[r²SCAN+rVV10 with HSE06 band edges] Pm-3m NbIr₃ (111)/P-3m1 HfS₂ (0001) (remark: this method failed a lab check: a barrier's change between two metals on one substrate): electron barrier = 0.24 eV, hole barrier = 1.61 eV
[r²SCAN+rVV10] Fm-3m SrF₂ (111) grown on I4/mmm WSi₂ (110) (remark: an idealized interface; this method failed its lab check): inverse interface capacitance with frozen ions = 1.7 m²/F, added equivalent oxide thickness with frozen ions = 0.6 Å
[r²SCAN+rVV10] Fm-3m Cu(111) on Pnma SnS(100) (remark: this method failed a lab check: work of separation): work of separation = 1.10 J/m²
[r²SCAN+rVV10] Fm-3m Pd (111) grown on P2₁2₁2₁ BaGeO₃ (001): shortest distance across = 2.15 Å, interface dipole = 1.93 eV
[HSE06] film of F-43m CdTe (110) on P-4m2 InGaSb₂ (100) [zincblende (110)], coincidence cell 3 (remark: this method missed its lab check): valence offset (film less substrate) = -0.85 eV, conduction offset (film less substrate) = 0.34 eV
[r²SCAN with HSE06 band edges] interface between crystalline TaWC₂ and a-HfO₂, with 4.5 interfacial O atoms per nm² (remark: a learned potential made the glass; doubtful): hole barrier = 3.775 eV
[r2SCAN] substitutional S impurity (Ge or Si site) at the Si₀.₅Ge₀.₅-on-Si(001) interface, 1.69×10¹⁴ per cm² (remark: the alloy is an ordered stand-in): energy relative to the main interface site (in place of Si, in the interior of Si) = 0.03 eV, energy relative to the main interface site (in place of Si, in the sixth atomic layer of Si) = 0.03 eV, energy relative to the main interface site (in place of Si, in the third atomic layer of Si) = 0.03 eV, energy relative to the main interface site (in place of Si, in the first atomic layer of Si) = 0.01 eV, energy relative to the main interface site (in place of Ge, in the first atomic layer of Si0.5Ge0.5) = 0.03 eV, energy relative to the main interface site (in place of Ge, in the second atomic layer of Si0.5Ge0.5) = 0.00 eV
[r2SCAN] interface between largely disordered AgRu and a-Al₂O₃, with 4.5 interfacial O atoms per nm² (remark: a learned potential made the glass; this method failed its lab check): effective work function = 5.317 eV
[r²SCAN+rVV10 with HSE06 band edges] film of F-43m ScPdSb (110) on P2₁2₁2₁ Ag₂SiO₃ (011): valence offset (film less substrate) = 1.98 eV, conduction offset (film less substrate) = 0.36 eV
[r²SCAN+rVV10] ReB₂ (10−10) (rhenium diboride structure) covered by Ru (0001): work of separation = 5.20 J/m², work of adhesion (at most twice the metal's surface energy) = 5.20 J/m², contact angle = 53 degrees, spacing = 1.91 Å
[r²SCAN+rVV10] Im-3m Ta (110) grown on P-43m Cu₃NbSe₄ (110): shortest distance across = 2.58 Å, interface dipole = -0.04 eV
[HSE06 with spin–orbit coupling] In0.9375Ga0.0625As0.75P0.25/In0.375Ga0.625As on InP(001): electron barrier from the first layer into the second = 0.053 eV, hole barrier from the first layer into the second = -0.041 eV, calculated first layer's gap = 0.590 eV, calculated second layer's gap = 0.602 eV